Simulation summary

volume diffusion of Re in BCC Mo / r²SCAN (remark: this method missed its lab check) / Q (formation + migration) 4.57 eV
Al diffusion along the Σ3(111)[1-10] symmetric tilt GB in fcc Ir / r²SCAN (remark: this method missed its lab check) / Arrhenius activation energy for diffusion along [1-10], including any point-defect formation term 3.65 eV / Arrhenius activation energy for diffusion along [11-2], including any point-defect formation term 3.65 eV / activation energy in the easiest direction minus the bulk value -0.46 eV / activation energy in the easiest direction minus the bulk value, plus the segregation energy -0.60 eV
grain boundary diffusion of Sb along the Σ5 (310)[001] symmetric tilt grain boundary in fcc Rh / PBEsol (remark: the same calculation in r2SCAN missed its lab check; may depend on the cell's width) / Arrhenius activation energy for diffusion along [001], including any point-defect formation term 1.72 eV / activation energy in the easiest direction minus the bulk value -1.97 eV / activation energy in the easiest direction minus the bulk value, plus the segregation energy -2.70 eV
Al diffusion along the coincidence interface of Mo(110) with β-Si3N4(0001), matched at 15:2 surface cells, rotated by 19.5°, Si3N4 strained by 3.6% and 1.5% / PBEsol (remark: the same calculation in r2SCAN missed its lab check; an idealized interface) / Arrhenius activation energy for diffusion along [-111], including any point-defect formation term 3.82 eV / Arrhenius activation energy for diffusion along [1-12], including any point-defect formation term 3.64 eV / activation energy in the easiest direction minus the bulk value -0.63 eV / activation energy in the easiest direction minus the bulk value, plus the segregation energy -0.91 eV
lateral Ta diffusion within the coincidence-lattice interface of Rh(111) on Ti-terminated TiN(111), surface cell ratio 16:13, misorientation 13.9°, ε1 = -0.4% and ε2 = -0.4% in TiN / RPBE (remark: the same calculation in r2SCAN missed its lab check; an idealized interface; metastable, as the host can rebuild around the defect) / Arrhenius activation energy for diffusion along [-101], including any point-defect formation term 3.06 eV / Arrhenius activation energy for diffusion along [1-21], including any point-defect formation term 3.06 eV / activation energy in the easiest direction minus the bulk value -0.39 eV / activation energy in the easiest direction minus the bulk value, plus the segregation energy -0.24 eV
F migration along the hcp Ru (20-21)[1-210] symmetric tilt GB / r²SCAN (remark: this method missed its lab check) / Arrhenius activation energy for diffusion along [1-210], including any point-defect formation term 2.01 eV / Arrhenius activation energy for diffusion along [10-1-4], including any point-defect formation term 3.64 eV / activation energy in the easiest direction minus the bulk value 0.08 eV / activation energy in the easiest direction minus the bulk value, plus the segregation energy -1.58 eV
Ge diffusion along the Σ3 (111)[1-10] symmetric tilt grain boundary in fcc Cu / RPBE (remark: the same calculation in r2SCAN missed its lab check) / Arrhenius activation energy for diffusion along [1-10], including any point-defect formation term 1.51 eV / Arrhenius activation energy for diffusion along [11-2], including any point-defect formation term 1.51 eV / activation energy in the easiest direction minus the bulk value 0.00 eV / activation energy in the easiest direction minus the bulk value, plus the segregation energy -0.01 eV
Cl diffusion along the coincidence interface of Cu(001) with TiN(001), surface cell ratio 13:9, misorientation 33.7°, ε1 = 1.5% and ε2 = 1.5% in TiN / PBEsol (remark: the same calculation in r2SCAN missed its lab check; an idealized interface) / Arrhenius activation energy for diffusion along [110], including any point-defect formation term 0.92 eV / Arrhenius activation energy for diffusion along [-110], including any point-defect formation term 0.92 eV